[rev-vdW-DF2] flake-C13 adsorbed on Ir(211), flake-C13: three fused rings of six bare carbon atoms, around one that they share: shortest adsorbate-to-substrate C–Ir bond distance = 1.99 angstrom, longest C–C bond in the adsorbed species = 1.48 angstrom